* Hf2Au3 (space group P4/nmm), (100) surface, 8.8 Å film: r²SCAN surface energy per unit area 2.04 J/m²
* Ba₂InO₄(0 0 1) (space group I4/mmm), 19.8 Å film: PET-MAD-S 1.6 (machine-learned potential) surface energy per unit area 0.57 J/m²